{"compound": "C40 tantalum disilicide", "method": "PBEsol + Boltzmann transport", "remark": "the same calculation in r2SCAN missed its lab check", "electrical resistivity due to phonon scattering at 673 K, current along a [uOhm cm]": 100, "phonon-limited electrical resistivity along c at 673 K [uOhm cm]": 56.8, "phonon-limited electrical resistivity at 673 K, averaged over directions [uOhm cm]": 79.8}
{"compound": "Pt2Si", "space_group": "I4/mmm", "method": "PBEsol + Boltzmann transport", "remark": "the same calculation in r2SCAN missed its lab check", "electrical resistivity due to phonon scattering at 673 K, current along a [uOhm cm]": 11.2, "phonon-limited electrical resistivity along c at 673 K [uOhm cm]": 8.00, "phonon-limited electrical resistivity at 673 K, averaged over directions [uOhm cm]": 9.86}
{"compound": "NiAs-type CuSn", "method": "PBEsol + Boltzmann transport", "remark": "the same calculation in r2SCAN missed its lab check", "electrical resistivity due to phonon scattering at 673 K, current along a [uOhm cm]": 11.4, "phonon-limited electrical resistivity along c at 673 K [uOhm cm]": 15.4, "phonon-limited electrical resistivity at 673 K, averaged over directions [uOhm cm]": 12.5}
{"compound": "V3B2", "space_group": "P4/mbm", "method": "PBEsol + Boltzmann transport", "remark": "the same calculation in r2SCAN missed its lab check", "electrical resistivity due to phonon scattering at 673 K, current along a [uOhm cm]": 32.2, "phonon-limited electrical resistivity along c at 673 K [uOhm cm]": 19.1, "phonon-limited electrical resistivity at 673 K, averaged over directions [uOhm cm]": 26.2}
{"compound": "BNi4Y", "space_group": "No. 191", "method": "r2SCAN with spin–orbit coupling + Boltzmann transport", "remark": "the same calculation in r2SCAN missed its lab check", "electrical resistivity due to phonon scattering at 673 K, current along a [uOhm cm]": 71.7, "phonon-limited electrical resistivity along c at 673 K [uOhm cm]": 25.2, "phonon-limited electrical resistivity at 673 K, averaged over directions [uOhm cm]": 44.4}
{"compound": "Ag2CaGe2", "space_group": "No. 139", "method": "RPBE + Boltzmann transport", "remark": "the same calculation in r2SCAN missed its lab check", "electrical resistivity due to phonon scattering at 673 K, current along a [uOhm cm]": 42.8, "phonon-limited electrical resistivity along c at 673 K [uOhm cm]": 21.4, "phonon-limited electrical resistivity at 673 K, averaged over directions [uOhm cm]": 32.1}
{"compound": "epsilon-dititanium nitride", "method": "PBEsol + Boltzmann transport", "remark": "the same calculation in r2SCAN missed its lab check", "electrical resistivity due to phonon scattering at 673 K, current along a [uOhm cm]": 84.0, "phonon-limited electrical resistivity along c at 673 K [uOhm cm]": 32.3, "phonon-limited electrical resistivity at 673 K, averaged over directions [uOhm cm]": 54.8}
{"compound": "Au3In", "space_group": "Pmmn", "system": "with the a axis shorter than b", "method": "r2SCAN with spin–orbit coupling + Boltzmann transport", "remark": "the same calculation in r2SCAN missed its lab check", "electrical resistivity due to phonon scattering at 673 K, current along a [uOhm cm]": 26.4, "phonon-limited electrical resistivity along b at 673 K [uOhm cm]": 36.5, "phonon-limited electrical resistivity along c at 673 K [uOhm cm]": 36.6, "phonon-limited electrical resistivity at 673 K, averaged over directions [uOhm cm]": 32.4}
{"compound": "hexagonal Laves phase Be2Re", "method": "r2SCAN + Boltzmann transport", "remark": "this method missed its lab check", "electrical resistivity due to phonon scattering at 673 K, current along a [uOhm cm]": 43.1, "phonon-limited electrical resistivity along c at 673 K [uOhm cm]": 29.5, "phonon-limited electrical resistivity at 673 K, averaged over directions [uOhm cm]": 37.4}
{"compound": "MnP-type palladium monosilicide", "space_group": "No. 62", "method": "RPBE + Boltzmann transport", "remark": "the same calculation in r2SCAN missed its lab check", "electrical resistivity due to phonon scattering at 673 K, current along a [uOhm cm]": 33.0, "phonon-limited electrical resistivity along b at 673 K [uOhm cm]": 45.8, "phonon-limited electrical resistivity along c at 673 K [uOhm cm]": 44.8, "phonon-limited electrical resistivity at 673 K, averaged over directions [uOhm cm]": 40.3}
{"compound": "Au2Be", "space_group": "No. 139", "method": "r2SCAN + Boltzmann transport", "remark": "this method missed its lab check", "electrical resistivity due to phonon scattering at 673 K, current along a [uOhm cm]": 19.5, "phonon-limited electrical resistivity along c at 673 K [uOhm cm]": 19.3, "phonon-limited electrical resistivity at 673 K, averaged over directions [uOhm cm]": 19.4}
{"compound": "Pt8Ti", "space_group": "No. 139", "method": "r2SCAN + Boltzmann transport", "remark": "this method missed its lab check", "electrical resistivity due to phonon scattering at 673 K, current along a [uOhm cm]": 27.9, "phonon-limited electrical resistivity along c at 673 K [uOhm cm]": 24.9, "phonon-limited electrical resistivity at 673 K, averaged over directions [uOhm cm]": 26.8}
{"compound": "Co2Si2Y", "space_group": "No. 139", "method": "r2SCAN with spin–orbit coupling + Boltzmann transport", "remark": "the same calculation in r2SCAN missed its lab check", "electrical resistivity due to phonon scattering at 673 K, current along a [uOhm cm]": 42.7, "phonon-limited electrical resistivity along c at 673 K [uOhm cm]": 20.5, "phonon-limited electrical resistivity at 673 K, averaged over directions [uOhm cm]": 31.4}
{"compound": "RhTi2", "space_group": "No. 139", "method": "r2SCAN with spin–orbit coupling + Boltzmann transport", "remark": "the same calculation in r2SCAN missed its lab check", "electrical resistivity due to phonon scattering at 673 K, current along a [uOhm cm]": 20.8, "phonon-limited electrical resistivity along c at 673 K [uOhm cm]": 40.9, "phonon-limited electrical resistivity at 673 K, averaged over directions [uOhm cm]": 24.9}
{"compound": "B19 MoRh", "space_group": "No. 51", "method": "r2SCAN with spin–orbit coupling + Boltzmann transport", "remark": "the same calculation in r2SCAN missed its lab check; the phonons aren't converged; the lattice has imaginary phonons at 295 K in one or more functionals", "electrical resistivity due to phonon scattering at 673 K, current along a [uOhm cm]": 35.5, "phonon-limited electrical resistivity along b at 673 K [uOhm cm]": 28.3, "phonon-limited electrical resistivity along c at 673 K [uOhm cm]": 31.7, "phonon-limited electrical resistivity at 673 K, averaged over directions [uOhm cm]": 31.6}
{"compound": "Ca2MgPd2", "space_group": "No. 71", "method": "RPBE + Boltzmann transport", "remark": "the same calculation in r2SCAN missed its lab check", "electrical resistivity due to phonon scattering at 673 K, current along a [uOhm cm]": 13.2, "phonon-limited electrical resistivity along b at 673 K [uOhm cm]": 15.1, "phonon-limited electrical resistivity along c at 673 K [uOhm cm]": 19.1, "phonon-limited electrical resistivity at 673 K, averaged over directions [uOhm cm]": 15.4}
{"compound": "LuNi2Si2", "space_group": "No. 139", "method": "PBEsol + Boltzmann transport", "remark": "the same calculation in r2SCAN missed its lab check", "electrical resistivity due to phonon scattering at 673 K, current along a [uOhm cm]": 44.3, "phonon-limited electrical resistivity along c at 673 K [uOhm cm]": 25.2, "phonon-limited electrical resistivity at 673 K, averaged over directions [uOhm cm]": 35.4}
{"compound": "η2-CuAl", "space_group": "C2/m", "method": "r2SCAN + Boltzmann transport", "remark": "this method missed its lab check", "xx component of the phonon-limited resistivity tensor at T = 673 K, a direction [uOhm cm]": 14.3, "electron–phonon-limited resistivity ρyy(673 K) along b [uOhm cm]": 9.85, "phonon-limited resistivity at 673 K, zz component [uOhm cm]": 11.8, "ρxz at 673 K (phonon-limited) [uOhm cm]": 1.67, "phonon-limited electrical resistivity at 673 K, averaged over directions [uOhm cm]": 11.6}
{"compound": "phi-AgIn2", "space_group": "I4/mcm", "method": "r2SCAN + Boltzmann transport", "remark": "this method missed its lab check", "electrical resistivity due to phonon scattering at 673 K, current along a [uOhm cm]": 28.6, "phonon-limited electrical resistivity along c at 673 K [uOhm cm]": 31.3, "phonon-limited electrical resistivity at 673 K, averaged over directions [uOhm cm]": 29.4}
{"compound": "MgPPd5", "space_group": "No. 123", "method": "r2SCAN with spin–orbit coupling + Boltzmann transport", "remark": "the same calculation in r2SCAN missed its lab check", "electrical resistivity due to phonon scattering at 673 K, current along a [uOhm cm]": 30.7, "phonon-limited electrical resistivity along c at 673 K [uOhm cm]": 21.0, "phonon-limited electrical resistivity at 673 K, averaged over directions [uOhm cm]": 26.6}
{"compound": "GeNi2Sr", "space_group": "No. 194", "method": "PBEsol + Boltzmann transport", "remark": "the same calculation in r2SCAN missed its lab check", "electrical resistivity due to phonon scattering at 673 K, current along a [uOhm cm]": 18.6, "phonon-limited electrical resistivity along c at 673 K [uOhm cm]": 235, "phonon-limited electrical resistivity at 673 K, averaged over directions [uOhm cm]": 26.9}
{"compound": "Ni2ScSi2", "space_group": "No. 139", "method": "PBEsol + Boltzmann transport", "remark": "the same calculation in r2SCAN missed its lab check", "electrical resistivity due to phonon scattering at 673 K, current along a [uOhm cm]": 46.7, "phonon-limited electrical resistivity along c at 673 K [uOhm cm]": 25.3, "phonon-limited electrical resistivity at 673 K, averaged over directions [uOhm cm]": 36.4}
{"compound": "CrB-type yttrium monosilicide", "space_group": "No. 63", "method": "PBEsol + Boltzmann transport", "remark": "the same calculation in r2SCAN missed its lab check", "electrical resistivity due to phonon scattering at 673 K, current along a [uOhm cm]": 163, "phonon-limited electrical resistivity along b at 673 K [uOhm cm]": 86.6, "phonon-limited electrical resistivity along c at 673 K [uOhm cm]": 27.5, "phonon-limited electrical resistivity at 673 K, averaged over directions [uOhm cm]": 55.6}
{"compound": "AlB2-type scandium diboride", "method": "r2SCAN + Boltzmann transport", "remark": "this method missed its lab check", "electrical resistivity due to phonon scattering at 673 K, current along a [uOhm cm]": 26.9, "phonon-limited electrical resistivity along c at 673 K [uOhm cm]": 31.0, "phonon-limited electrical resistivity at 673 K, averaged over directions [uOhm cm]": 28.1}